{"compound": "Ba4Nb2O9", "space_group": "P63/m", "system": "electrons", "method": "HSE06 + SOC", "thermopower S with 1e+18 carriers/cm³ at 900 K [μV/K]": -732, "thermopower S with 1e+19 carriers/cm³ at 900 K [μV/K]": -534, "thermopower S with 1e+20 carriers/cm³ at 900 K [μV/K]": -337, "thermopower S with 1e+21 carriers/cm³ at 900 K [μV/K]": -147}
{"compound": "In2CuPS2", "space_group": "I-4m2", "system": "valence-band holes", "method": "r2SCAN + SOC", "remark": "The undoped crystal's own electrons and holes change the coefficient by 10 μV/K or more up to 10¹⁸ per cm³ at 300 K, up to 10¹⁹ at 600 K and up to 10²⁰ at 900 K, and the second set's often at heavier doping and lower temperature too. Those values, of which some even have their sign reversed, hang on the gap, and on giving electrons and holes the same relaxation time. r2SCAN usually makes a gap too narrow. HSE06 gives these bands a gap of 0.97 eV", "thermopower S with 1e+18 carriers/cm³ at 900 K [μV/K]": -110, "thermopower S with 1e+19 carriers/cm³ at 900 K [μV/K]": -56, "thermopower S with 1e+20 carriers/cm³ at 900 K [μV/K]": 286, "thermopower S with 1e+21 carriers/cm³ at 900 K [μV/K]": 179}
{"compound": "HgO", "space_group": "P3221", "system": "electrons", "method": "HSE06 + SOC", "thermopower S with 1e+18 carriers/cm³ at 900 K [μV/K]": -659, "thermopower S with 1e+19 carriers/cm³ at 900 K [μV/K]": -461, "thermopower S with 1e+20 carriers/cm³ at 900 K [μV/K]": -262, "thermopower S with 1e+21 carriers/cm³ at 900 K [μV/K]": -80}
{"compound": "Sc2S3", "space_group": "C2/m", "system": "holes", "method": "HSE06 + SOC", "thermopower S with 1e+18 carriers/cm³ at 900 K [μV/K]": 678, "thermopower S with 1e+19 carriers/cm³ at 900 K [μV/K]": 480, "thermopower S with 1e+20 carriers/cm³ at 900 K [μV/K]": 289, "thermopower S with 1e+21 carriers/cm³ at 900 K [μV/K]": 128}
{"compound": "CrVO4-type VInO4", "system": "valence-band holes", "method": "r2SCAN + SOC", "thermopower S with 1e+18 carriers/cm³ at 900 K [μV/K]": 844, "thermopower S with 1e+19 carriers/cm³ at 900 K [μV/K]": 645, "thermopower S with 1e+20 carriers/cm³ at 900 K [μV/K]": 448, "thermopower S with 1e+21 carriers/cm³ at 900 K [μV/K]": 257}
{"compound": "In2Te3", "space_group": "Cc", "system": "valence-band holes", "method": "r2SCAN + SOC", "remark": "The undoped crystal's own electrons and holes change the coefficient by 10 μV/K or more up to 10¹⁸ per cm³ at 900 K, and the second set's often at heavier doping and lower temperature too. Those values hang on the gap, and on giving electrons and holes the same relaxation time. r2SCAN usually makes a gap too narrow. HSE06 gives these bands a gap of 1.03 eV", "thermopower S with 1e+18 carriers/cm³ at 900 K [μV/K]": 329, "thermopower S with 1e+19 carriers/cm³ at 900 K [μV/K]": 405, "thermopower S with 1e+20 carriers/cm³ at 900 K [μV/K]": 226, "thermopower S with 1e+21 carriers/cm³ at 900 K [μV/K]": 87}
{"compound": "Ba2Si3O8", "space_group": "P2_1/c", "system": "conduction-band electrons", "method": "HSE06 + SOC", "thermopower S with 1e+18 carriers/cm³ at 900 K [μV/K]": -535, "thermopower S with 1e+19 carriers/cm³ at 900 K [μV/K]": -338, "thermopower S with 1e+20 carriers/cm³ at 900 K [μV/K]": -150}
{"compound": "SbO2F", "space_group": "Cc", "system": "conduction-band electrons", "method": "HSE06 + SOC", "thermopower S with 1e+18 carriers/cm³ at 900 K [μV/K]": -539, "thermopower S with 1e+19 carriers/cm³ at 900 K [μV/K]": -343, "thermopower S with 1e+20 carriers/cm³ at 900 K [μV/K]": -161}
{"compound": "C6H4BaN2O5", "space_group": "P-1", "system": "conduction-band electrons", "method": "r2SCAN + SOC", "remark": "The electrons are so heavy that they may hop rather than move in bands, which the calculation assumes", "thermopower S with 1e+18 carriers/cm³ at 900 K [μV/K]": -793, "thermopower S with 1e+19 carriers/cm³ at 900 K [μV/K]": -594, "thermopower S with 1e+20 carriers/cm³ at 900 K [μV/K]": -396, "thermopower S with 1e+21 carriers/cm³ at 900 K [μV/K]": -195}
{"compound": "ordered Cd0.5Zn0.5Se", "space_group": "R3m", "system": "valence-band holes", "method": "r2SCAN + SOC", "thermopower S with 1e+18 carriers/cm³ at 900 K [μV/K]": 660, "thermopower S with 1e+19 carriers/cm³ at 900 K [μV/K]": 467, "thermopower S with 1e+20 carriers/cm³ at 900 K [μV/K]": 279, "thermopower S with 1e+21 carriers/cm³ at 900 K [μV/K]": 128}
{"compound": "MoO3-II", "space_group": "P2_1/m", "system": "valence-band holes", "method": "HSE06 + SOC", "thermopower S with 1e+18 carriers/cm³ at 900 K [μV/K]": 779, "thermopower S with 1e+19 carriers/cm³ at 900 K [μV/K]": 580, "thermopower S with 1e+20 carriers/cm³ at 900 K [μV/K]": 382, "thermopower S with 1e+21 carriers/cm³ at 900 K [μV/K]": 188}
{"compound": "γ-Ta2Ba4O9", "space_group": "P6_3/m", "system": "valence-band holes", "method": "r2SCAN + SOC", "remark": "The holes are so heavy that they may hop rather than move in bands, which the calculation assumes", "thermopower S with 1e+18 carriers/cm³ at 900 K [μV/K]": 834, "thermopower S with 1e+19 carriers/cm³ at 900 K [μV/K]": 635, "thermopower S with 1e+20 carriers/cm³ at 900 K [μV/K]": 437, "thermopower S with 1e+21 carriers/cm³ at 900 K [μV/K]": 238}
{"compound": "Nb13CuO33", "space_group": "C2/m", "system": "conduction-band electrons", "method": "r2SCAN + SOC", "remark": "The undoped crystal's own electrons and holes change the coefficient by 10 μV/K or more up to 10¹⁸ per cm³ at 900 K, and the second set's often at heavier doping and lower temperature too. Those values hang on the gap, and on giving electrons and holes the same relaxation time. r2SCAN usually makes a gap too narrow. HSE06 gives these bands a gap of 1.96 eV", "thermopower S with 1e+18 carriers/cm³ at 900 K [μV/K]": -544, "thermopower S with 1e+19 carriers/cm³ at 900 K [μV/K]": -421, "thermopower S with 1e+20 carriers/cm³ at 900 K [μV/K]": -227, "thermopower S with 1e+21 carriers/cm³ at 900 K [μV/K]": -82}
{"compound": "Nb2O5", "space_group": "P21/m", "system": "electrons", "method": "r2SCAN + SOC", "thermopower S with 1e+18 carriers/cm³ at 900 K [μV/K]": -730, "thermopower S with 1e+19 carriers/cm³ at 900 K [μV/K]": -532, "thermopower S with 1e+20 carriers/cm³ at 900 K [μV/K]": -334, "thermopower S with 1e+21 carriers/cm³ at 900 K [μV/K]": -141}
{"compound": "AlBa3P3", "space_group": "Cmce", "system": "valence-band holes", "method": "HSE06 + SOC", "thermopower S with 1e+18 carriers/cm³ at 900 K [μV/K]": 710, "thermopower S with 1e+19 carriers/cm³ at 900 K [μV/K]": 520, "thermopower S with 1e+20 carriers/cm³ at 900 K [μV/K]": 323, "thermopower S with 1e+21 carriers/cm³ at 900 K [μV/K]": 140}
{"compound": "BiCa4SbO", "space_group": "I4mm", "system": "valence-band holes", "method": "HSE06 + SOC", "thermopower S with 1e+18 carriers/cm³ at 900 K [μV/K]": 552, "thermopower S with 1e+19 carriers/cm³ at 900 K [μV/K]": 358, "thermopower S with 1e+20 carriers/cm³ at 900 K [μV/K]": 181, "thermopower S with 1e+21 carriers/cm³ at 900 K [μV/K]": 56}
{"compound": "post-perovskite PtCaO3", "system": "conduction-band electrons", "method": "r2SCAN + SOC", "thermopower S with 1e+18 carriers/cm³ at 900 K [μV/K]": -807, "thermopower S with 1e+19 carriers/cm³ at 900 K [μV/K]": -610, "thermopower S with 1e+20 carriers/cm³ at 900 K [μV/K]": -412, "thermopower S with 1e+21 carriers/cm³ at 900 K [μV/K]": -218}
{"compound": "TiAg2F6", "space_group": "P-31m", "system": "conduction-band electrons", "method": "HSE06 + SOC", "remark": "The electrons are so heavy that they may hop rather than move in bands, which the calculation assumes", "thermopower S with 1e+18 carriers/cm³ at 900 K [μV/K]": -889, "thermopower S with 1e+19 carriers/cm³ at 900 K [μV/K]": -691, "thermopower S with 1e+20 carriers/cm³ at 900 K [μV/K]": -493, "thermopower S with 1e+21 carriers/cm³ at 900 K [μV/K]": -294}
{"compound": "TaZrBa2S6", "space_group": "P2_1/c", "system": "valence-band holes", "method": "r2SCAN + SOC", "remark": "The undoped crystal's own electrons and holes change the coefficient by 10 μV/K or more up to 10²¹ per cm³ at 300 K, up to 10²¹ at 600 K and up to 10²¹ at 900 K, and the second set's often at heavier doping and lower temperature too. Those values, of which some even have their sign reversed, hang on the overlap, and on giving electrons and holes the same relaxation time. r2SCAN can close a real gap. HSE06 gives these bands no gap", "thermopower S with 1e+18 carriers/cm³ at 900 K [μV/K]": -29, "thermopower S with 1e+19 carriers/cm³ at 900 K [μV/K]": -29, "thermopower S with 1e+20 carriers/cm³ at 900 K [μV/K]": -30, "thermopower S with 1e+21 carriers/cm³ at 900 K [μV/K]": -38}
{"compound": "BaPdS2O8", "space_group": "C2/m", "system": "conduction-band electrons", "method": "HSE06 + SOC", "thermopower S with 1e+18 carriers/cm³ at 900 K [μV/K]": -778, "thermopower S with 1e+19 carriers/cm³ at 900 K [μV/K]": -580, "thermopower S with 1e+20 carriers/cm³ at 900 K [μV/K]": -381, "thermopower S with 1e+21 carriers/cm³ at 900 K [μV/K]": -175}
{"compound": "DyAuPb", "space_group": "F-43m", "system": "electrons", "method": "DFT-HSE06", "thermopower S with 1e+18 carriers/cm³ at 900 K [μV/K]": -22, "thermopower S with 1e+19 carriers/cm³ at 900 K [μV/K]": -35, "thermopower S with 1e+20 carriers/cm³ at 900 K [μV/K]": -125, "thermopower S with 1e+21 carriers/cm³ at 900 K [μV/K]": -89}
{"compound": "AgBi2S3Cl", "space_group": "P21/m", "system": "electrons", "method": "r2SCAN + SOC", "remark": "The undoped crystal's own electrons and holes change the coefficient by 10 μV/K or more up to 10¹⁹ per cm³ at 900 K, and the second set's often at heavier doping and lower temperature too. Those values hang on the gap, and on giving electrons and holes the same relaxation time. r2SCAN usually makes a gap too narrow. HSE06 gives these bands a gap of 1.16 eV", "thermopower S with 1e+18 carriers/cm³ at 900 K [μV/K]": -57, "thermopower S with 1e+19 carriers/cm³ at 900 K [μV/K]": -371, "thermopower S with 1e+20 carriers/cm³ at 900 K [μV/K]": -228, "thermopower S with 1e+21 carriers/cm³ at 900 K [μV/K]": -85}
{"compound": "LaSbO4", "space_group": "P2_1/c", "system": "valence-band holes", "method": "HSE06 + SOC", "thermopower S with 1e+18 carriers/cm³ at 900 K [μV/K]": 819, "thermopower S with 1e+19 carriers/cm³ at 900 K [μV/K]": 621, "thermopower S with 1e+20 carriers/cm³ at 900 K [μV/K]": 423, "thermopower S with 1e+21 carriers/cm³ at 900 K [μV/K]": 230}
{"compound": "vacancy-ordered double perovskite HfCs2I6", "system": "conduction-band electrons", "method": "HSE06 + SOC", "thermopower S with 1e+18 carriers/cm³ at 900 K [μV/K]": -755, "thermopower S with 1e+19 carriers/cm³ at 900 K [μV/K]": -557, "thermopower S with 1e+20 carriers/cm³ at 900 K [μV/K]": -358, "thermopower S with 1e+21 carriers/cm³ at 900 K [μV/K]": -157}
{"compound": "high-pressure clinoenstatite (MgSiO3)", "system": "conduction-band electrons", "method": "HSE06 + SOC", "thermopower S with 1e+18 carriers/cm³ at 900 K [μV/K]": -524, "thermopower S with 1e+19 carriers/cm³ at 900 K [μV/K]": -328, "thermopower S with 1e+20 carriers/cm³ at 900 K [μV/K]": -148}
{"compound": "tetragonal SrC2", "system": "valence-band holes", "method": "HSE06 + SOC", "thermopower S with 1e+18 carriers/cm³ at 900 K [μV/K]": 851, "thermopower S with 1e+19 carriers/cm³ at 900 K [μV/K]": 653, "thermopower S with 1e+20 carriers/cm³ at 900 K [μV/K]": 455, "thermopower S with 1e+21 carriers/cm³ at 900 K [μV/K]": 261}
{"compound": "LiYB4H16", "space_group": "P-42m", "system": "conduction-band electrons", "method": "HSE06 + SOC", "thermopower S with 1e+18 carriers/cm³ at 900 K [μV/K]": -777, "thermopower S with 1e+19 carriers/cm³ at 900 K [μV/K]": -579, "thermopower S with 1e+20 carriers/cm³ at 900 K [μV/K]": -381, "thermopower S with 1e+21 carriers/cm³ at 900 K [μV/K]": -186}
{"compound": "ScAgSrS3", "space_group": "P2_1/m", "system": "conduction-band electrons", "method": "r2SCAN + SOC", "remark": "The undoped crystal's own electrons and holes change the coefficient by 10 μV/K or more up to 10¹⁸ per cm³ at 900 K, and the second set's often at heavier doping and lower temperature too. Those values hang on the gap, and on giving electrons and holes the same relaxation time. r2SCAN usually makes a gap too narrow. HSE06 gives these bands a gap of 1.61 eV", "thermopower S with 1e+18 carriers/cm³ at 900 K [μV/K]": -543, "thermopower S with 1e+19 carriers/cm³ at 900 K [μV/K]": -395, "thermopower S with 1e+20 carriers/cm³ at 900 K [μV/K]": -204, "thermopower S with 1e+21 carriers/cm³ at 900 K [μV/K]": -58}
{"compound": "In2Sr3O6", "space_group": "I4/mmm", "system": "valence-band holes", "method": "HSE06 + SOC", "thermopower S with 1e+18 carriers/cm³ at 900 K [μV/K]": 675, "thermopower S with 1e+19 carriers/cm³ at 900 K [μV/K]": 477, "thermopower S with 1e+20 carriers/cm³ at 900 K [μV/K]": 280, "thermopower S with 1e+21 carriers/cm³ at 900 K [μV/K]": 102}
{"compound": "Mg2InVN4", "space_group": "Pmn21", "system": "electrons", "method": "r2SCAN + SOC", "thermopower S with 1e+18 carriers/cm³ at 900 K [μV/K]": -836, "thermopower S with 1e+19 carriers/cm³ at 900 K [μV/K]": -637, "thermopower S with 1e+20 carriers/cm³ at 900 K [μV/K]": -439, "thermopower S with 1e+21 carriers/cm³ at 900 K [μV/K]": -239}
{"compound": "Mg3(BO3)2", "space_group": "Pnnm", "system": "holes", "method": "r2SCAN + SOC", "thermopower S with 1e+18 carriers/cm³ at 900 K [μV/K]": 885, "thermopower S with 1e+19 carriers/cm³ at 900 K [μV/K]": 687, "thermopower S with 1e+20 carriers/cm³ at 900 K [μV/K]": 488, "thermopower S with 1e+21 carriers/cm³ at 900 K [μV/K]": 290}
{"compound": "VO5As", "space_group": "Pnma", "system": "conduction-band electrons", "method": "HSE06 + SOC", "remark": "The electrons are so heavy that they may hop rather than move in bands, which the calculation assumes", "thermopower S with 1e+18 carriers/cm³ at 900 K [μV/K]": -805, "thermopower S with 1e+19 carriers/cm³ at 900 K [μV/K]": -607, "thermopower S with 1e+20 carriers/cm³ at 900 K [μV/K]": -408, "thermopower S with 1e+21 carriers/cm³ at 900 K [μV/K]": -210}